Relaxed structures from a DFT study of interstitial O near the interface of monoclinic HfO2(001) on amorphous SiO2

They can include metastable forms and reference structures, such as a clean host or a free molecule. Learned potentials proposed many of the starting structures, and made any amorphous part.

A periodic cell (Hf100O357Si78, charge -1, net moment 1 μB), relaxed in HSE06:
535
Lattice="11.5873 11.5557 0 -11.3424 11.5557 0 0 0 26.6217" pbc="T T T"
O 3.437 11.262 0.018
O -0.966 1.821 0.113
O 0.544 4.07 0.05
O 2.87 8.618 0.071
O -3.531 8.795 0.081
O 7.964 8.827 0.106
O -7.99 11.321 0.103
O 3.026 20.168 0.135
O 1.169 6.724 0.191
O -0.492 13.216 0.192
O 0.668 15.678 0.214
O 6.441 15.703 0.237
O 1.326 18.3 0.243
O -5.159 15.707 0.329
O -1.781 5.319 0.49
O 0.599 9.297 0.535
O -8.535 13.855 0.524
O 0.728 20.883 0.5
O -1.716 16.88 0.592
O 5.466 7.025 0.742
Hf -5.672 11.441 0.671
Hf 5.617 11.373 0.681
O -3.788 11.838 0.653
O 7.512 11.844 0.666
Hf 3.561 6.79 0.943
O -6.082 6.97 0.97
Hf -1.462 9.024 0.966
Hf -1.323 20.568 0.973
Hf 3.57 18.29 1.097
Hf 0.793 2.224 1.225
Hf -3.597 4.512 1.261
Hf 5.034 14.803 1.328
Hf -3.561 16.047 1.282
Hf 9.216 12.343 1.41
Hf -2.069 12.389 1.399
Hf -6.593 14.755 1.398
Hf 2.411 10.099 1.539
Hf 1.245 13.847 1.453
Hf 0.149 5.589 1.582
Hf -9.02 10.106 1.562
Hf -4.652 8.011 1.676
Hf 6.836 7.979 1.684
Hf 0.252 17.168 1.656
O 3.641 4.909 1.766
O 1.362 11.837 1.826
O -10.128 11.869 1.782
O -2.951 14.255 1.807
O 8.47 14.255 1.832
O 3.804 16.333 1.812
O 5.879 9.717 1.879
O -5.6 9.764 1.882
O -0.829 7.352 1.995
O -0.681 18.953 2.048
O -1.291 10.7 2.391
O 10.125 10.697 2.396
O -5.836 13.01 2.364
O 5.592 13.148 2.428
O 0.924 3.779 2.54
O -3.691 6.197 2.45
O -3.601 17.731 2.494
O -8.144 8.393 2.606
O 3.304 8.37 2.554
O 3.092 14.046 2.635
O -0.625 1.743 2.737
O -2.831 8.698 2.707
O 8.619 8.677 2.721
O 3.932 11.012 2.697
O 0.985 15.476 2.694
O 1.695 6.276 2.815
O -7.605 10.982 2.813
O -0.445 13.319 2.805
O -5.009 15.566 2.844
O 6.45 15.615 2.788
O 1.945 17.83 2.781
O -1.149 5.111 3.2
O -7.776 14.416 3.231
O 1.281 9.73 3.29
O -3.115 12.146 3.291
O 8.269 12.129 3.297
O -1.065 16.704 3.271
O 1.382 21.284 3.271
O 5.885 7.585 3.49
O -5.451 7.679 3.566
Hf -11.115 11.549 3.649
Hf 2.634 4.621 3.694
Hf -1.966 6.985 3.699
Hf 4.842 9.369 3.726
Hf 0.346 11.542 3.671
Hf -4.168 13.834 3.69
Hf 7.257 13.86 3.711
Hf 2.833 15.993 3.709
Hf -1.85 18.548 3.735
Hf -6.605 9.381 3.76
Hf -7.361 12.621 4.041
Hf 4.023 12.683 4.001
Hf -0.598 3.353 4.148
Hf 1.778 7.931 4.13
Hf -2.788 10.32 4.09
Hf 8.666 10.311 4.101
Hf 1.924 19.467 4.133
Hf -5.149 5.74 4.154
Hf -0.491 14.928 4.19
Hf -5.018 17.251 4.192
O -4.799 10.116 4.447
O -9.398 12.354 4.415
O 4.43 17.175 4.357
O -2.586 3.041 4.504
O 4.33 5.391 4.487
O 6.66 10.028 4.452
O 2.033 12.328 4.468
O -2.495 14.619 4.532
O -0.234 7.556 4.564
O -0.094 19.107 4.579
O 4.243 14.722 4.76
O 10.553 10.561 5.043
O 6.013 12.825 5.032
O -5.465 12.897 5.043
O 1.318 3.639 5.097
O -3.232 5.955 5.109
O -0.919 10.54 5.061
O -3.126 17.51 5.148
O -7.81 8.281 5.172
O 3.645 8.251 5.15
O 1.435 15.126 5.162
O -0.303 1.474 5.335
O 4.351 10.72 5.3
O 6.776 15.36 5.348
O 2.073 6.075 5.411
O -2.511 8.401 5.365
O -7.074 10.742 5.366
O -0.233 13.016 5.379
O -4.737 15.36 5.411
O 2.181 17.605 5.42
O -2.375 19.954 5.38
O -0.951 4.401 5.94
O 1.364 8.951 5.928
O -3.181 11.309 5.933
O 8.284 11.294 5.928
O -7.739 13.611 5.91
O 1.5 20.524 5.925
O -0.841 15.949 5.993
O -5.498 6.57 6.061
O 5.955 6.609 6.058
O 3.692 13.28 6.108
Hf 1.596 1.749 6.281
Hf -2.97 4.074 6.326
Hf -0.614 8.628 6.337
Hf -5.175 10.984 6.304
Hf 6.26 11.007 6.263
Hf 1.622 13.275 6.342
Hf 4.05 17.946 6.343
Hf -0.472 20.179 6.342
Hf 3.932 6.372 6.373
Hf -2.863 15.629 6.368
Hf 5.396 14.37 6.618
Hf -8.354 9.671 6.75
Hf 3.102 9.665 6.728
Hf -1.459 11.971 6.733
Hf 10.026 11.983 6.701
Hf -6.021 14.327 6.723
Hf 0.777 5.075 6.782
Hf -3.76 7.36 6.777
Hf 0.91 16.625 6.804
Hf -3.646 18.928 6.801
O 2.056 11.401 7.045
O -9.327 11.457 7.044
O 4.364 4.546 7.148
O -4.758 9.133 7.089
O 6.706 9.142 7.097
O 9.098 13.805 7.118
O 4.456 16.123 7.119
O -0.151 6.862 7.236
O -2.382 13.8 7.153
O -0.027 18.416 7.249
O 6.327 12.636 7.634
O -0.461 21.845 7.641
O 1.651 3.365 7.711
O -0.603 10.275 7.665
O -5.135 12.622 7.669
O 1.765 14.904 7.747
O -2.887 5.671 7.756
O -7.466 7.968 7.764
O 3.998 7.972 7.761
O -2.775 17.226 7.794
O 0.105 1.299 7.945
O -6.676 10.531 7.942
O 4.77 10.547 7.902
O 7.134 15.208 7.948
O 2.449 5.927 8.04
O -2.116 8.198 8.033
O 0.207 12.847 7.981
O -4.323 15.195 8.012
O 2.558 17.486 8.048
O -1.986 19.759 8.037
O 2.014 9.301 8.517
O -2.531 11.642 8.541
O 8.949 11.654 8.511
O -7.063 13.999 8.546
O 4.436 14.042 8.532
O 2.133 20.869 8.512
O -0.312 4.713 8.609
O -0.187 16.272 8.645
O -4.793 7.051 8.673
O 6.659 7.051 8.687
Hf -5.798 8.814 8.935
Hf 5.661 8.829 8.919
Hf -10.38 11.123 8.871
Hf 1.084 11.098 8.891
Hf -3.434 13.441 8.917
Hf 8.007 13.443 8.858
Hf 3.319 4.216 8.972
Hf 3.447 15.779 8.971
Hf -1.236 6.516 9.058
Hf -1.112 18.077 9.074
Hf 4.821 12.192 9.242
Hf 9.374 9.85 9.346
Hf -6.641 12.164 9.29
Hf 0.15 2.9 9.364
Hf -4.368 5.212 9.401
Hf -2.091 9.831 9.368
Hf 0.278 14.462 9.399
Hf -4.246 16.78 9.447
Hf 2.61 19.117 9.45
Hf 2.486 7.557 9.452
O 2.821 11.852 9.637
O -4.078 9.542 9.735
O 7.389 9.546 9.719
O -8.638 11.824 9.667
O -1.839 2.451 9.847
O 5.216 16.483 9.845
O 0.522 7.106 9.925
O -1.71 14.003 9.891
O -6.252 16.46 9.866
O 0.649 18.671 9.929
O -0.216 10.127 10.219
O 6.702 12.405 10.23
O -0.091 21.699 10.197
O 2.013 3.187 10.305
O -4.76 12.409 10.265
O 2.143 14.751 10.323
O -2.511 5.375 10.37
O 4.418 7.746 10.389
O -7.041 7.752 10.386
O -2.386 16.947 10.422
O 0.46 1.001 10.544
O -6.328 10.24 10.516
O 5.128 10.239 10.491
O -4.011 14.86 10.546
O 7.442 14.856 10.496
O 2.828 5.606 10.637
O 0.585 12.548 10.566
O 2.955 17.169 10.639
O -1.78 7.913 10.737
O -1.65 19.475 10.736
O 4.436 13.185 11.049
O 2.102 8.835 11.11
O 8.964 10.955 11.131
O -7.03 13.188 11.073
O 2.229 20.398 11.11
O -0.222 3.878 11.242
O -2.498 10.952 11.152
O -0.092 15.431 11.274
O -4.747 6.131 11.516
Hf -9.028 12.775 11.522
Hf 2.447 12.777 11.517
O -4.636 17.685 11.523
Hf -2.26 3.634 11.552
Hf 4.702 5.934 11.626
Hf -4.408 10.464 11.608
Hf 7.054 10.462 11.583
Hf -2.131 15.191 11.602
Hf 4.839 17.494 11.615
Hf 0.107 8.251 11.713
Hf 0.237 19.811 11.711
Hf -0.711 11.533 11.848
Hf 10.749 11.537 11.822
Hf -5.219 13.764 11.802
Hf 6.246 13.76 11.764
Hf -7.618 9.477 11.894
Hf 3.851 9.467 11.881
Hf 1.545 4.596 12.023
Hf 1.681 16.156 12.036
O 3.008 11.139 12.32
O -8.449 11.151 12.346
Hf -3.064 7.038 12.392
O -3.948 8.768 12.389
O 7.518 8.765 12.367
Hf -2.932 18.594 12.379
O -6.338 15.421 12.497
O 5.131 15.422 12.463
O 1.452 6.872 12.573
O 1.586 18.436 12.577
O -0.453 9.834 12.722
O -0.33 21.4 12.708
O 2.533 2.897 12.845
O -1.714 13.204 12.812
O 9.752 13.208 12.778
O -4.148 12.233 12.887
O 7.316 12.234 12.857
O 2.667 14.452 12.854
O -7.456 7.717 12.992
O 3.994 7.713 12.995
O 7.731 14.632 13.008
O -2.129 4.951 13.058
O -6.019 10.515 13.09
O 5.445 10.515 13.07
O -3.734 14.63 13.053
O -1.99 16.496 13.109
O -0.99 7.071 13.189
O -10.666 12.208 13.154
O 0.806 12.208 13.173
O -0.86 18.628 13.178
O 3.278 5.393 13.27
O 3.416 16.952 13.265
Si -7.357 14.672 13.543
Si 4.129 14.679 13.529
O 0.46 4.774 13.644
Si 2.707 6.884 13.586
O -6.573 13.165 13.607
O 4.904 13.168 13.583
Si 8.362 13.267 13.616
Si 2.846 18.443 13.583
Si -3.103 13.262 13.654
O 0.602 16.344 13.662
Si -0.895 5.57 13.922
Si -0.75 17.143 13.944
Si -6.324 11.616 14.235
Si 5.151 11.621 14.215
O 1.594 9.819 14.279
O 1.723 21.376 14.263
O -3.407 6.916 14.374
O -3.277 18.484 14.361
Si -10.656 11.272 14.46
Si 0.814 11.276 14.48
O 4.061 15.103 15.041
O 2.296 7.401 15.065
O -0.691 11.008 15.072
O 10.774 10.997 15.063
O -7.557 11.066 15.079
O 3.91 11.085 15.056
O -7.465 15.076 15.059
O 2.442 18.962 15.063
O 8.314 13.247 15.238
O -3.158 13.235 15.278
O -5.221 11.806 15.388
O 6.255 11.809 15.367
O -1.094 5.33 15.516
Si 1.619 8.796 15.546
O -0.914 16.948 15.549
Si 1.738 20.348 15.527
O -2.493 9.08 15.562
O 8.958 9.084 15.591
O 1.618 11.946 15.74
O -9.854 11.955 15.715
Si -3.233 7.637 15.785
Si -3.131 19.195 15.779
O 0.191 20.172 15.931
O 0.081 8.652 16
Si -1.117 9.761 16.024
Si -0.985 21.299 16.012
Si -4.468 12.941 16.236
Si 7.02 12.939 16.213
Si -8.587 11.126 16.302
Si 2.903 11.124 16.299
O 6.751 7.84 16.419
O -5.359 14.295 16.438
O 6.128 14.286 16.45
O -4.678 7.828 16.46
Si -6.751 15.137 16.491
Si 4.741 15.139 16.489
O -9.024 9.596 16.677
O 2.487 9.589 16.673
O 4.763 5.154 16.788
O 4.914 16.707 16.816
O -2.414 6.864 16.982
O -2.35 18.402 16.988
Si -1.211 5.795 17.054
Si -1.099 17.391 17.088
O 0.178 6.476 17.525
O -1.272 10.319 17.512
O 10.278 10.279 17.516
O -7.824 14.519 17.515
O 3.64 14.516 17.48
O -7.961 11.875 17.574
O 3.542 11.873 17.564
O 0.231 18.147 17.614
O -6.896 7.708 17.653
O 4.57 7.699 17.682
O -4.159 12.332 17.7
O 7.37 12.311 17.658
Si -5.385 8.302 17.811
Si 6.08 8.307 17.793
O -5.138 9.887 17.888
O 6.324 9.892 17.869
Si 4.3 17.711 17.934
Si 4.205 6.137 17.952
O 2.714 17.566 18.074
O -1.462 4.635 18.2
O 2.632 5.97 18.172
O -1.312 16.209 18.221
Si -8.281 13.247 18.378
Si 3.205 13.247 18.359
O 1.49 1.722 18.71
Si -4.445 11.084 18.722
Si 7.059 11.076 18.688
O 1.633 13.26 18.69
Si 1.186 6.324 18.769
Si 1.315 17.926 18.779
Si -1.419 10.592 19.08
Si 10.085 10.557 19.076
O -4.855 7.685 19.228
O 6.662 7.692 19.19
O 5.004 5.646 19.265
O 5.015 17.243 19.302
O -3.011 10.716 19.393
O 8.486 10.667 19.353
O -0.602 11.931 19.433
O 10.876 11.906 19.448
O 1.261 7.684 19.61
Si -0.783 4.348 19.676
O 0.627 5.143 19.718
O -7.38 13.285 19.699
O 4.123 13.307 19.668
Si -0.614 15.918 19.69
O 0.793 16.721 19.717
O 1.473 19.259 19.659
O 5.991 11.423 19.837
Si 0.521 13.007 19.844
Si 0.378 1.456 19.861
O -0.749 9.384 19.925
O -5.539 11.384 19.868
O -0.58 20.922 19.945
O -0.477 2.806 20.005
O -0.301 14.377 20.005
Si -5.379 6.423 20.093
Si 6.159 6.431 20.064
O -4.15 5.417 20.317
O -3.938 17.017 20.334
O 1.802 10.086 20.39
Si 0.695 8.896 20.483
O -9.635 10.116 20.476
Si 0.866 20.46 20.523
Si -6.529 12.348 20.69
Si 4.96 12.347 20.654
O -1.72 4.841 20.897
O -1.532 16.409 20.93
O -10.162 12.548 21.21
O 1.328 12.511 21.177
Si -3.18 4.997 21.538
O -6.024 6.799 21.538
O 5.475 6.824 21.488
Si 2.225 11.183 21.521
O 3.823 11.496 21.46
O -5.501 13.279 21.498
O 5.942 13.266 21.527
Si -9.266 11.235 21.602
O -7.664 11.557 21.569
Si -2.994 16.564 21.564
O 0.526 8.466 22.038
O 5.305 15.73 22.033
O -6.095 15.754 21.995
O -3.577 15.142 22.143
O 0.69 20.026 22.076
O 7.84 15.145 22.162
Si 6.344 14.541 22.409
Si -5.077 14.552 22.372
Si 5.052 5.702 22.574
O -3.187 6.197 22.648
Si 5.145 17.231 22.629
O -3.024 17.736 22.704
O 1.807 10.52 22.946
O -9.746 10.607 23.038
O 3.558 5.819 23.112
O 3.68 17.398 23.221
Si 0.754 9.341 23.385
Si 0.888 20.878 23.435
O -5.427 5.779 23.883
O -0.66 9.919 23.877
O -5.264 14.006 23.892
O 6.174 13.998 23.93
O -5.321 17.396 23.858
Si -4.059 6.598 23.97
Si -3.925 18.158 24.004
O -0.551 21.344 23.981
O -4.39 8.149 24.235
O 7.136 8.166 24.257
O 10.284 12.236 24.334
O -0.24 2.976 24.425
O 1.742 4.607 24.355
O -1.332 12.335 24.429
O 3.749 12.783 24.444
O -3.169 10.357 24.451
O 8.289 10.408 24.495
O 1.812 16.333 24.48
Si 3.236 5.148 24.56
O 1.295 8.414 24.592
O -7.792 12.981 24.604
O 0.147 14.411 24.56
O 1.499 19.962 24.615
O -0.694 5.51 24.738
Si 3.35 16.703 24.659
Si -1.668 10.79 24.778
Si 9.816 10.756 24.809
O -0.67 16.888 24.838
Si 4.876 13.889 24.879
Si -6.509 13.973 24.9
O 4.206 15.344 24.915
O -7.157 15.437 24.921
Si 0.356 4.34 25.064
Si -0.361 1.604 25.22
O 1.237 12.035 25.182
Si -0.098 12.986 25.238
Si 0.502 15.838 25.211
O -3.255 6.052 25.262
Si -4.18 9.391 25.271
Si 7.292 9.406 25.304
O -3.182 17.581 25.322
Si -1.724 6.237 25.741
O 3.443 6.186 25.716
O -5.476 10.222 25.707
O 5.958 10.186 25.73
Si 2.751 12.398 25.684
O -10.194 12.645 25.69
Si -1.641 17.725 25.807
O 3.658 17.658 25.866
O -1.279 7.743 25.981
Si -8.554 12.646 26
O -1.16 19.23 26.021
Si 1.363 8.211 26.188
Si 1.53 19.771 26.216
O -1.493 10.716 26.393
O 9.952 10.764 26.427
O -6.094 13.385 26.37
O 5.259 13.378 26.393
O 2.544 13.733 26.578
